Calculated properties

Task: estimate the r2SCAN+rVV10 result for M'-GdTaO4(11-1) with a bcc Na(110) overlayer, coincidence cell 4 (remark: this method failed a lab check: work of separation).
Answer: ideal work of separation (W_sep) 0.550 J m⁻²

Q: What does r2SCAN+rVV10 with HSE06 band edges give for an orthorhombic NiGe(101)/tetragonal TeO2(110) stack (remark: this method failed a lab check: a barrier's change between two metals on one substrate)?
A: The electron Schottky barrier is 2.12 eV and the hole Schottky barrier is 2.01 eV.

Task: estimate the r2SCAN+rVV10 result for cubic SrZrO3(110) with a cubic GaAs(110) overlayer.
Answer: ideal work of separation (W_sep) 1.41 J m⁻², shortest nearest-neighbour distance across the interface 1.93 angstrom and interface dipole potential 1.49 eV

Q: What does r2SCAN+rVV10 give for Li4Hg3Sb (Im-3m)?
A: The weight gain in the first step of magnesium uptake is 1.3 %.

Task: estimate the r2SCAN+rVV10 with HSE06 band edges result for a film of orthorhombic Na2PtO2(010) on cubic ScPtSb(110), coincidence cell 2.
Answer: barrier height for holes going from Na2PtO2 to ScPtSb -1.97 eV and barrier height for electrons going from ScPtSb to Na2PtO2 0.439 eV

Task: estimate the r2SCAN+rVV10 with HSE06 band edges result for a film of orthorhombic RuP2(010) on cubic RbI(110).
Answer: barrier height for holes going from RuP2 to RbI 1.03 eV and barrier height for electrons going from RbI to RuP2 -2.53 eV

Task: estimate the r2SCAN+rVV10 result for trigonal SrMg2N2(0001) with a rock-salt GdSb(100) overlayer, coincidence cell 3 (remark: this method failed a lab check: work of separation).
Answer: ideal work of separation (W_sep) 1.05 J m⁻²

Q: What does dielectric-dependent PBE0 give for the interface between a-Ti0.8Nb0.2O2.1 and GaN (remark: a learned potential made the glass)?
A: The calculated band gap of the dielectric is 4.67 eV.

Q: What does r2SCAN+rVV10 give for antifluorite K2S(111) with a hexagonal Mo2GaC(0001) overlayer (remark: this method failed a lab check: work of separation)?
A: The ideal work of separation (W_sep) is 0.536 J m⁻².

Q: What does r2SCAN+rVV10 with HSE06 band edges give for a hexagonal La(0001)/trigonal BaMg2P2(0001) stack (remark: this method failed a lab check: a barrier's change between two metals on one substrate)?
A: The electron Schottky barrier is 0.0701 eV and the hole Schottky barrier is 1.69 eV.

Q: What does r2SCAN+rVV10 with HSE06 band edges give for a film of tetragonal AlGaAs2(100) [zincblende (110)] on cubic BaSnO3(100), coincidence cell 3?
A: The barrier height for holes going from AlGaAs2 to BaSnO3 is 2.78 eV and the barrier height for electrons going from BaSnO3 to AlGaAs2 is 1.95 eV.

Q: What does DFT-r2SCAN give for an AlSb/a-ZrO2 gate stack (remark: a learned potential made the glass; this method failed a lab check: effective work function on HfO₂)?
A: The effective workfunction Φ_eff is 3.70 eV.